Calculations on O on C's site next to interstitial H in 3C-SiC (F-43m) (3C polytype, charge +1, C2v symmetry, local vibrational mode: the highest of 3) with HSE06 at r2SCAN's lattice yield a vibrational wavenumber in the harmonic approximation using a cell with 90 sites and a single k point of 1866 1/cm.
Calculations on thermal atomic layer deposition of Pt on Pt(111) from PtF6 and CH3CH2OH, with PtF6 dosed first (doses: 10 Pa for 2 s then 100 Pa for 10 s, with 5 s purges) with a mean-field microkinetic model on r2SCAN+rVV10//rev-vdW-DF2 (worse than guessing on published processes) (remark: this model missed its lab check; no growth of Pt, with solid C favoured; that may be false, as this functional puts deposition too far uphill; the outcome rests on a by-product's vapour pressure, which is very unsure) yield a net growth per cycle (GPC) of Pt at 200 °C of 0.00 atoms/nm².
Calculations on an ordered monolayer of the phosphonic acid C4H11O3P (R-PO(OH)2 → RPO3H* + H*, R = butyl, H* on a surface anion) on α-Al2O3 (surface orientation (1-102), no adsorbates) (grafting density 4.11 molecules/nm², 1 per simulation cell) with BEEF-vdW on rev-vdW-DF2 geometries (remark: not checked against measurements) yield a SAM formation energy per molecule vs the unfunctionalized surface and gas-phase precursor (negative if exothermic) of -3.66 eV.
With ωB97X-D3(BJ), we obtain for the transition state of the gas-phase ligand exchange Co(Me-amd)2 + Al(CH3)3 → Co(Me-amd)(CH3) + Al(Me-amd)(CH3)2 (quartet path, step 2 of 2; Me-amd: N,N'-dimethylacetamidinate) a magnitude of ν_imag of 78 1/cm, a total Hirshfeld charge of the reactant 1 fragment of 0.20 e and a net unpaired spin population on the atoms from the first reactant of 2.88.
With DFT-HSE06, we obtain for a zirconium–vacancy defect pair (Zr_Hf–V_O) in m-hafnium dioxide (charge -1, spin 1/2, on the O site with 4 Hf at a mean 2.20 Å, about C1 symmetry, nucleus: Hf with 7 O at 2.05 to 2.26 Å, 3.41 Å from the atom with the most spin) a Voronoi atomic spin population ρ of 0.003 electrons and a d-orbital spin population in the atom's PAW sphere of 0.003 electrons.
Calculations on an In atom (with a share of the trapped electrons; neighbours O at 2.10, 2.24, 2.25 and 2.33 Å; nearest metal Zn at 2.58 Å; 2.61 Å from the defect) at interstitial H (charge -1; as a hydroxyl; nearest metals In at 2.5 Å, In at 2.6 Å, In at 2.6 Å, Ga at 2.7 Å and Zn at 3.0 Å) in amorphous oxide with a metal composition of In:Ga:Zn = 5:1:3 with HSE06 on r2SCAN geometries (remark: such values missed their lab check, which had only other elements; a learned potential made the glass; it may ionize in a larger cell; metals trap two of the electrons, and in HSE06 such forms are almost never as stable as charge +1) yield a ¹¹⁵In quadrupolar coupling constant C_Q of 232 MHz and an electric field gradient asymmetry parameter of 0.71.
Calculations on the gas-phase reaction SiCl4 + (CH3)2NNH2 → SiCl3NHN(CH3)2 + HCl with transition-state theory with Eckart tunneling on CCSD(T)//ωB97X-D3(BJ) (remark: the same calculation in ωB97M-V missed its lab check on rates) yield a log10(k∞/cm³ molecule⁻¹ s⁻¹) at 100 °C of -25.3, a log10(k∞/cm³ molecule⁻¹ s⁻¹) at 200 °C of -23.1, a log10(k∞/cm³ molecule⁻¹ s⁻¹) at 300 °C of -21.7 and a log10(k∞/cm³ molecule⁻¹ s⁻¹) at 400 °C of -20.7.
With r2SCAN+rVV10, we obtain for polar orthorhombic (Pca21) HfO2 with Si on 6.25% of the cation sites and Sn on 6.25% of the cation sites (0 GPa, Hf28Si2Sn2O64 quasirandom supercell, single configuration) (remark: the polar phase is strongly distorted) a density of 9.826 g cm⁻³ and an effective phonon frequency of the polar modes of 280 1/cm.
With r2SCAN+rVV10, we obtain for an MFM capacitor of tetragonal (P4mm) PbZr0.5Ti0.5O3 (001) with its Ni-terminated NiAl(001) top and bottom electrodes shorted (16 cation planes thick, ending in (Zr,Ti)O2 below and PbO above, ordered alloy, CsCl-type NiAl strained to fit the film, abrupt single-domain model, polarized away from the top interface, at the interface that the polarization points toward) (remark: not checked against measurements) a distance between the film's outermost cation plane and the first electrode plane of 1.76 angstrom, a buckling of the interfacial electrode plane of 0.00 angstrom, an areal Bader charge density of the nearer half of the electrode of -0.46 e/nm², an avg. Bader charge, outermost film O of -1.25 e and a maximum protrusion of film oxygen beyond the film's outermost cations of -0.24 angstrom.
With r2SCAN with a full core hole, we obtain for an O atom (neighbours Ga at 1.91 Å (which has 4 O), In at 2.17 Å (6 O), In at 2.20 Å (5 O), In at 2.27 Å (6 O)) in amorphous InGaZnO4 quenched at 270 K/ps (non-defective cell, melt-quench realization 6, spectrum broadened by 1 eV, photon energies calibrated using the experimental ZnO peak) (remark: not checked against measurements; a learned potential made the glass) an oxygen K-edge photoabsorption cross section at peak 1 of 4 of 1.44 Mb, a X-ray absorption cross-section σ at the 2nd of 4 O K-edge peaks of 0.56 Mb, an oxygen K-edge X-ray absorption cross section at peak 3 of 4 of 0.87 Mb and a maximum cross-section of the 4th of 4 peaks in the O K-edge absorption spectrum of 0.72 Mb.
With DD-RSH-CAM, we obtain for a chromium substitutional on magnesium in ordered Mg0.125Zn0.875Se (F-43m) (chemically ordered alloy) (remark: this method missed its lab check on levels) an emission bandwidth at room temperature for electron capture by a center of charge +1 of 0.36 eV.
Calculations on a surface Co atom (bonded to 9 Co, and to Mg of the adsorbate; 0.1 Å below the adsorbate-free surface's top heavy atom; one of 3 alike) beside intact adsorbed MgCp2 on clean (0001) surface of cobalt (surface coverage 1.19 nm⁻²) with r2SCAN on r2SCAN+rVV10 geometries (remark: partly dissociated, with a bond stretched by over 18%; at best metastable, as a reacted form is lower) yield an atoms-in-molecules (AIM) charge on Co in the ground state of -0.31 e, a QTAIM charge of Co in the presence of the core hole, including the hole's charge of -0.36 e, a local spin moment ms(Co) in the ground state of 1.76 μ_B, an on-site spin magnetic moment μs of Co (XPS final state, with core hole) of 0.45 μ_B and a full span of initial-state Co 2p3/2 XPS shifts within the set of like atoms (highest − lowest) of 0.08 eV.
With DFT-HSE06, we obtain for Bi on Si's site next to interstitial F in diamond cubic Si (Fd-3m) (in its lowest form at each charge) (remark: the pair may not be bound) a change in defect formation energy at -1.5% volumetric strain under hydrostatic deformation, charge state +2, Fermi level at the VBM of 272 meV, a change in defect formation energy at +1.5% volumetric strain under hydrostatic deformation, charge state +2, Fermi level at the VBM of -263 meV, an E_f(ε) − E_f(0) for charge state q = +2 with EF at the VBM, biaxial strain ε = +2% in the (001) plane, most favorable orientation of -119 meV, a formation energy at -1% strain under [110] uniaxial stress relative to the unstrained crystal, charge state +2, energetically most favourable orientation, Fermi level at the valence band maximum of 208 meV and a formation energy at +1% strain under [110] uniaxial stress relative to the unstrained crystal, charge state +2, energetically most favourable orientation, Fermi level at the valence band maximum of -72 meV.
With ωB97X-D3(BJ), we obtain for the product complex of the gas-phase protolysis Ta((CH3)3CN)(N(CH3)2)3 + (CH3)3CNH2 → Ta((CH3)3CNH)((CH3)3CN)(N(CH3)2)2 + HN(CH3)2 (calculated as a singlet) a S − S(separated reactants) at 298 K and 1 bar of -194.3 J/(mol K) and a total Hirshfeld charge of the reactant 1 fragment of 0.08 e.
Calculations on a surface O atom (bonded to 2 La, and to Al of the adsorbate; accepting an H bond from O; 0.4 Å below the adsorbate-free surface's top heavy atom) beside the adsorbed product of the step O-H* + O-AlMe2* → (O)2AlMe* + CH4 (earlier: AlMe3 monomer binds at O-H and loses Me as CH4) on hydroxylated hexagonal La2O3(0001), with 10.0 OH per nm² (coverage 0.83 per nm²) with r2SCAN+rVV10 (remark: one of several forms of this termination; the surface is metastable, as it has a lower form; the product may have lower forms) yield a shortest O–La bond of 2.39 angstrom, a longest O-La bond distance of 2.47 angstrom, a d(O–Al_ads) of 1.76 angstrom and a r(H···A) as hydrogen-bond acceptor from O–H of 2.17 angstrom.
With CCSD(T)//ωB97X-D3(BJ), we obtain for gaseous MoCl5(SH) (name: pentachloro(sulfanyl)molybdenum) (remark: not checked against measurements; a large triples correction) a vertical detachment energy of the anion of 4.64 eV.